Simulation summary

[LDA] GaScO3 in C2/m: formation energy = -2.96 eV per atom
[PBE] MoP in #194 (remark: doubtful: it includes the strain energy of another functional's geometry): formation energy = -0.57 eV per atom
[PBE] GaAlNAs in Pmm2: formation energy = -0.32 eV per atom
[LDA] GeSiCSn in #160: formation energy = 0.46 eV per atom
[PBEsol+D3(BJ)] B2NP in #8: formation energy = -0.44 eV per atom
[rVV10] BaSnSe2Te in R3m: formation energy = -0.78 eV per atom
[PET-OMAD-S (machine-learned potential)] SbGa2AlN4 in #6: formation energy = -0.35 eV per atom
[vdW-DF] Sn2CoAg5 in #25: formation energy = 0.20 eV per atom